Relaxed structures from a DFT study of SiH3SiH2 adsorbed on Si-terminated tetragonal WSi2(112) precovered with 8.0 Cl per nm²

They can include metastable forms and reference structures, such as a clean host or a free molecule. Learned potentials proposed many of the starting structures, and made any amorphous part.

A slab (Cl10H5Si62W24), relaxed in rev-vdW-DF2 with the first 48 atoms held:
101
Lattice="12.8777 0 0 -3.2607 9.6582 0 0 0 27.5" pbc="T T F"
Si 3.079 3.092 6
Si 9.518 3.092 6
Si -0.154 6.311 6
Si 6.285 6.311 6
Si 3.051 9.531 6
Si 9.49 9.531 6
Si 5.51 2.3 6.67
Si 11.949 2.3 6.67
Si 2.276 5.519 6.67
Si 8.715 5.519 6.67
Si -0.957 8.739 6.67
Si 5.482 8.739 6.67
W 1.479 1.485 7.322
W 7.918 1.485 7.322
W 4.685 4.705 7.322
W 11.124 4.705 7.322
W 1.451 7.924 7.322
W 7.89 7.924 7.322
Si 3.887 0.671 7.973
Si 10.326 0.671 7.973
Si 0.654 3.89 7.973
Si 7.093 3.89 7.973
Si 3.86 7.109 7.973
Si 10.299 7.109 7.973
Si 3.085 3.098 8.643
Si 9.524 3.098 8.643
Si -0.148 6.317 8.643
Si 6.29 6.317 8.643
Si 3.057 9.537 8.643
Si 9.496 9.537 8.643
W 5.493 2.283 9.294
W 11.932 2.283 9.294
W 2.26 5.503 9.294
W 8.699 5.503 9.294
W -0.973 8.722 9.294
W 5.465 8.722 9.294
Si 1.462 1.468 9.946
Si 7.901 1.468 9.946
Si 4.668 4.688 9.946
Si 11.107 4.688 9.946
Si 1.435 7.907 9.946
Si 7.874 7.907 9.946
Si 3.893 0.676 10.616
Si 10.332 0.676 10.616
Si 0.66 3.896 10.616
Si 7.099 3.896 10.616
Si 3.866 7.115 10.616
Si 10.304 7.115 10.616
W 3.078 3.086 11.238
W 9.46 9.535 11.247
W 9.515 3.082 11.252
W -0.148 6.313 11.284
W 6.293 6.3 11.273
W 3.047 9.533 11.255
Si 5.484 2.278 11.916
Si 2.25 5.519 11.882
Si -0.959 8.715 11.893
Si 5.471 8.725 11.892
Si 11.872 2.332 12.095
Si 8.723 5.453 12.105
Si 7.895 1.475 12.537
Si 11.161 4.731 12.615
Si 1.435 1.476 12.677
Si 4.674 4.67 12.738
Si 1.43 7.912 12.732
Si 7.897 7.912 12.676
W 3.883 0.679 13.125
W 3.862 7.117 13.111
W 7.09 3.835 13.221
W 0.77 3.947 13.196
W 10.366 7.182 13.179
W 10.277 0.68 13.255
Si 3.115 3.017 13.797
Si 6.162 6.401 13.812
Si 9.447 9.521 13.783
Si 2.971 9.499 13.851
Si -0.369 6.082 14.122
Si 2.583 5.429 14.48
Si -1.119 9.086 14.501
Si 5.405 2.415 14.621
Si 8.763 2.458 14.608
Si 5.406 8.764 14.556
Si 7.683 5.256 15.14
Si 11.402 1.638 15.227
Cl 0.366 2.85 15.462
Cl 9.39 6.604 15.455
Cl 10.36 3.653 15.793
Cl -0.213 6.206 16.239
Cl 7.996 1.767 16.477
Cl 2.968 5.252 16.531
H 2.141 8.63 16.512
Cl 5.453 8.244 16.58
Cl -1.382 9.279 16.57
H 3.272 2.254 16.835
Si 4.758 2.079 16.892
Cl 11.442 0.781 17.101
Cl 7.139 5.158 17.12
Si 2.013 9.571 17.672
H 5.32 3.106 17.815
H 3.299 9.599 18.426
H 0.934 9.087 18.581

A slab (Cl10H5Si62W24), relaxed in rev-vdW-DF2 with the first 48 atoms held:
101
Lattice="12.8777 0 0 -3.2607 9.6582 0 0 0 27.5" pbc="T T F"
Si 3.079 3.092 6
Si 9.518 3.092 6
Si -0.154 6.311 6
Si 6.285 6.311 6
Si 3.051 9.531 6
Si 9.49 9.531 6
Si 5.51 2.3 6.67
Si 11.949 2.3 6.67
Si 2.276 5.519 6.67
Si 8.715 5.519 6.67
Si -0.957 8.739 6.67
Si 5.482 8.739 6.67
W 1.479 1.485 7.322
W 7.918 1.485 7.322
W 4.685 4.705 7.322
W 11.124 4.705 7.322
W 1.451 7.924 7.322
W 7.89 7.924 7.322
Si 3.887 0.671 7.973
Si 10.326 0.671 7.973
Si 0.654 3.89 7.973
Si 7.093 3.89 7.973
Si 3.86 7.109 7.973
Si 10.299 7.109 7.973
Si 3.085 3.098 8.643
Si 9.524 3.098 8.643
Si -0.148 6.317 8.643
Si 6.29 6.317 8.643
Si 3.057 9.537 8.643
Si 9.496 9.537 8.643
W 5.493 2.283 9.294
W 11.932 2.283 9.294
W 2.26 5.503 9.294
W 8.699 5.503 9.294
W -0.973 8.722 9.294
W 5.465 8.722 9.294
Si 1.462 1.468 9.946
Si 7.901 1.468 9.946
Si 4.668 4.688 9.946
Si 11.107 4.688 9.946
Si 1.435 7.907 9.946
Si 7.874 7.907 9.946
Si 3.893 0.676 10.616
Si 10.332 0.676 10.616
Si 0.66 3.896 10.616
Si 7.099 3.896 10.616
Si 3.866 7.115 10.616
Si 10.304 7.115 10.616
W 3.071 3.087 11.219
W -0.16 6.305 11.243
W 9.489 9.53 11.238
W 9.522 3.091 11.29
W 6.272 6.319 11.269
W 3.044 9.522 11.259
Si 2.272 5.516 11.892
Si 8.725 5.524 11.885
Si -0.94 8.719 11.895
Si 5.47 8.721 11.941
Si 5.472 2.308 12.017
Si 11.948 2.306 12.002
Si 7.883 1.526 12.636
Si 1.458 1.487 12.72
Si 11.193 4.738 12.709
Si 4.645 4.661 12.787
Si 1.381 7.886 12.751
Si 7.873 7.933 12.786
W 10.32 7.161 13.133
W 3.894 0.69 13.203
W 10.346 0.693 13.169
W 0.729 3.929 13.181
W 7.157 3.91 13.178
W 3.814 7.141 13.165
Si 3.077 3.138 13.809
Si 6.441 6.192 13.788
Si 2.948 9.482 13.827
Si 9.44 9.531 13.81
Si 9.541 3.239 13.856
Si -0.469 6.182 14.311
Si 8.793 5.646 14.53
Si 1.994 5.873 14.45
Si -1.11 8.986 14.514
Si 5.179 9.584 14.558
Si 10.996 1.902 15.228
Cl 0.107 2.906 15.366
Cl 6.361 2.97 15.444
Cl 5.145 6.701 15.407
Si 4.575 1.486 15.456
Cl -1.014 5.758 16.319
Cl 2.255 5.863 16.526
Cl 8.457 5.607 16.598
Cl -1.442 9.105 16.583
Cl 8.429 0.009 16.654
Cl 3.374 2.687 16.723
Cl 5.239 0.115 16.889
H 8.254 8.614 17.283
Si 10.728 2.016 17.582
H 9.345 2.459 17.92
H 11.694 3.075 18.007
Si 8.072 9.555 18.425
H 12.612 0.011 19.186
H 6.998 9.042 19.325

A slab (Cl10H5Si62W24), relaxed in rev-vdW-DF2 with the first 48 atoms held:
101
Lattice="12.8777 0 0 -3.2607 9.6582 0 0 0 27.5" pbc="T T F"
Si 3.079 3.092 6
Si 9.518 3.092 6
Si -0.154 6.311 6
Si 6.285 6.311 6
Si 3.051 9.531 6
Si 9.49 9.531 6
Si 5.51 2.3 6.67
Si 11.949 2.3 6.67
Si 2.276 5.519 6.67
Si 8.715 5.519 6.67
Si -0.957 8.739 6.67
Si 5.482 8.739 6.67
W 1.479 1.485 7.322
W 7.918 1.485 7.322
W 4.685 4.705 7.322
W 11.124 4.705 7.322
W 1.451 7.924 7.322
W 7.89 7.924 7.322
Si 3.887 0.671 7.973
Si 10.326 0.671 7.973
Si 0.654 3.89 7.973
Si 7.093 3.89 7.973
Si 3.86 7.109 7.973
Si 10.299 7.109 7.973
Si 3.085 3.098 8.643
Si 9.524 3.098 8.643
Si -0.148 6.317 8.643
Si 6.29 6.317 8.643
Si 3.057 9.537 8.643
Si 9.496 9.537 8.643
W 5.493 2.283 9.294
W 11.932 2.283 9.294
W 2.26 5.503 9.294
W 8.699 5.503 9.294
W -0.973 8.722 9.294
W 5.465 8.722 9.294
Si 1.462 1.468 9.946
Si 7.901 1.468 9.946
Si 4.668 4.688 9.946
Si 11.107 4.688 9.946
Si 1.435 7.907 9.946
Si 7.874 7.907 9.946
Si 3.893 0.676 10.616
Si 10.332 0.676 10.616
Si 0.66 3.896 10.616
Si 7.099 3.896 10.616
Si 3.866 7.115 10.616
Si 10.304 7.115 10.616
W 3.074 3.088 11.248
W 3.036 9.526 11.229
W 9.474 9.531 11.247
W 9.536 3.104 11.342
W -0.151 6.305 11.269
W 6.285 6.301 11.268
Si 5.49 2.263 11.925
Si 2.241 5.524 11.895
Si -0.945 8.703 11.893
Si 5.448 8.727 11.893
Si 11.934 2.293 12.042
Si 8.695 5.51 12.054
Si 11.165 4.725 12.62
Si 1.465 7.947 12.648
Si 7.813 1.407 12.674
Si 1.471 1.487 12.682
Si 7.893 7.902 12.68
Si 4.659 4.679 12.764
W 3.896 0.678 13.131
W 3.852 7.132 13.122
W 10.289 0.665 13.185
W 0.755 3.944 13.201
W 7.083 3.854 13.176
W 10.377 7.177 13.184
Si 3.133 3.01 13.828
Si 6.149 6.44 13.828
Si 9.516 9.498 13.767
Si 9.272 2.87 13.956
Si -0.428 6.016 14.2
Si 2.748 9.278 14.321
Si 2.554 5.425 14.482
Si 5.308 8.923 14.507
Si -1.014 8.975 14.512
Si 5.608 2.235 14.595
Si 7.677 5.22 15.124
Si 11.527 1.338 15.179
Cl 0.197 2.888 15.449
Cl 9.34 6.627 15.436
Cl 9.979 3.505 15.907
Cl -0.436 6.018 16.313
Cl 2.203 8.713 16.303
Cl 2.774 5.251 16.543
Cl 5.489 8.547 16.555
Cl -1.317 9.212 16.561
Si 5.161 2.268 16.938
Cl 11.551 0.669 17.119
Cl 7.122 5.192 17.112
H 3.94 1.447 17.174
H 4.787 3.689 17.179
H 8.251 1.82 17.646
Si 6.951 1.736 18.372
H 6.794 0.375 18.959
H 6.96 2.747 19.473

A slab (Cl10Si60W24), relaxed in rev-vdW-DF2 with the first 48 atoms held:
94
Lattice="12.8777 0 0 -3.2607 9.6582 0 0 0 27.5" pbc="T T F"
Si 3.079 3.092 6
Si 9.518 3.092 6
Si -0.154 6.311 6
Si 6.285 6.311 6
Si 3.051 9.531 6
Si 9.49 9.531 6
Si 5.51 2.3 6.67
Si 11.949 2.3 6.67
Si 2.276 5.519 6.67
Si 8.715 5.519 6.67
Si -0.957 8.739 6.67
Si 5.482 8.739 6.67
W 1.479 1.485 7.322
W 7.918 1.485 7.322
W 4.685 4.705 7.322
W 11.124 4.705 7.322
W 1.451 7.924 7.322
W 7.89 7.924 7.322
Si 3.887 0.671 7.973
Si 10.326 0.671 7.973
Si 0.654 3.89 7.973
Si 7.093 3.89 7.973
Si 3.86 7.109 7.973
Si 10.299 7.109 7.973
Si 3.085 3.098 8.643
Si 9.524 3.098 8.643
Si -0.148 6.317 8.643
Si 6.29 6.317 8.643
Si 3.057 9.537 8.643
Si 9.496 9.537 8.643
W 5.493 2.283 9.294
W 11.932 2.283 9.294
W 2.26 5.503 9.294
W 8.699 5.503 9.294
W -0.973 8.722 9.294
W 5.465 8.722 9.294
Si 1.462 1.468 9.946
Si 7.901 1.468 9.946
Si 4.668 4.688 9.946
Si 11.107 4.688 9.946
Si 1.435 7.907 9.946
Si 7.874 7.907 9.946
Si 3.893 0.676 10.616
Si 10.332 0.676 10.616
Si 0.66 3.896 10.616
Si 7.099 3.896 10.616
Si 3.866 7.115 10.616
Si 10.304 7.115 10.616
W 3.069 3.086 11.229
W -0.162 6.303 11.247
W 9.493 9.527 11.236
W 9.519 3.092 11.285
W 6.275 6.314 11.277
W 3.041 9.525 11.259
Si 2.263 5.521 11.889
Si 8.73 5.52 11.891
Si -0.937 8.719 11.895
Si 5.474 2.305 12.021
Si 11.949 2.302 12
Si 5.47 8.729 11.956
Si 7.882 1.532 12.599
Si 1.463 1.483 12.725
Si 11.185 4.737 12.726
Si 4.662 4.672 12.794
Si 1.372 7.87 12.783
Si 7.894 7.944 12.767
W 10.333 0.704 13.149
W 3.809 7.132 13.142
W 10.325 7.167 13.135
W 3.904 0.682 13.205
W 0.729 3.924 13.2
W 7.163 3.906 13.184
Si 3.082 3.121 13.809
Si 6.481 6.184 13.786
Si 2.978 9.466 13.831
Si 9.426 9.566 13.813
Si 9.595 3.167 13.874
Si -0.437 6.177 14.304
Si 8.893 5.542 14.534
Si 2.063 5.819 14.458
Si -1.113 8.983 14.512
Si 8.446 0.104 14.634
Si 11.003 1.743 15.433
Cl 0.141 2.942 15.385
Cl 6.362 2.971 15.444
Cl 5.216 6.89 15.359
Si 4.593 1.451 15.462
Cl -0.945 5.81 16.325
Cl 2.341 5.815 16.525
Cl 8.517 5.597 16.59
Cl -1.469 9.119 16.572
Cl 8.493 0.315 16.711
Cl 3.41 2.631 16.747
Cl 5.276 0.05 16.86
